- BaFe4Sb12 (Im-3, cubic): r2SCAN+DMFT at 600 K with no U on the anions and a fixed double counting, paramagnetic, from the conductivity under 0.5 eV DMFT plasma frequency from the optical conductivity below 0.5 eV 2.14 eV
- Fe2NiB (I-4, tetragonal): r2SCAN+DMFT at 600 K with a fixed double counting, paramagnetic, from the conductivity under 0.5 eV DMFT plasma frequency from the optical conductivity below 0.5 eV 4.46 eV
- RuVO4 (Cmmm), double counting: following, bands: r2scan, kelvin: 600, wavelength: 633: r2SCAN+DMFT at 600 K with no U on the anions, paramagnetic, from the conductivity under 0.5 eV DMFT plasma frequency from the optical conductivity below 0.5 eV 3.17 eV
- MnAlSn (P4/nmm, tetragonal): r2SCAN+DMFT at 600 K with a fixed double counting, paramagnetic, from the conductivity under 0.5 eV DMFT plasma frequency from the optical conductivity below 0.5 eV 2.67 eV
- AgRuO4 (I4_1/a, tetragonal): r2SCAN+DMFT at 600 K with no U on the anions, paramagnetic, from the conductivity under 0.5 eV DMFT plasma frequency from the optical conductivity below 0.5 eV 2.22 eV
- alpha′-FeCo, j: 1.1, double counting: fixed, bands: r2scan, kelvin: 600, wavelength: 5000: r2SCAN+DMFT at 600 K with J = 1.1 eV and a fixed double counting, paramagnetic, from the conductivity under 0.5 eV DMFT plasma frequency from the optical conductivity below 0.5 eV 4.54 eV
- NiIrO4 (Cmmm, orthorhombic): r2SCAN+DMFT at 600 K with no U on the anions, paramagnetic, from the conductivity under 0.5 eV DMFT plasma frequency from the optical conductivity below 0.5 eV 2.70 eV
- HfFe6Ge6 (P6/mmm): r2SCAN+DMFT at 600 K with a fixed double counting, paramagnetic, from the conductivity under 0.5 eV DMFT plasma frequency from the optical conductivity below 0.5 eV 3.92 eV
- TaMn3 (P3m1, trigonal), j: 1.2, double counting: fixed, bands: r2scan, kelvin: 600, wavelength: 5000: r2SCAN+DMFT at 600 K with J = 1.2 eV and a fixed double counting, paramagnetic, from the conductivity under 0.5 eV DMFT plasma frequency from the optical conductivity below 0.5 eV 3.92 eV
- epsilon-Ti2N (P42/mnm): r2SCAN+DMFT at 600 K with no U on the anions, paramagnetic, from the conductivity under 0.5 eV DMFT plasma frequency from the optical conductivity below 0.5 eV 3.98 eV
- Fe3Co (P4/mmm, tetragonal), double counting: fixed, kelvin: 600, wavelength: 250: r2SCAN+DMFT at 600 K with a fixed double counting, paramagnetic, from the conductivity under 0.5 eV DMFT plasma frequency from the optical conductivity below 0.5 eV 5.46 eV
- Ti5N4 (I4/m, tetragonal), double counting: following, bands: r2scan, kelvin: 600, wavelength: 633: r2SCAN+DMFT at 600 K with no U on the anions, paramagnetic, from the conductivity under 0.5 eV DMFT plasma frequency from the optical conductivity below 0.5 eV 4.46 eV